DFT-PBE gives MgLiF3 in Pm-3m a theoretical band gap of 5.97 eV. hybrid DFT (HSE06) predicts that Ce2SnPbO6 in R3 (+3% biaxial strain in the (0001) plane) has a theoretical band gap of 2.66 eV.